Computed values

K4MgCr2F11 (C2/c) (transition: Néel) was studied in r²SCAN+U fit to orders, where its Curie-Weiss temperature by the fit to orders equals 123 K.
Na2Co5O10 (P-1) was studied in r²SCAN+U, where its magnetic moment equals 0.00 μB per atom.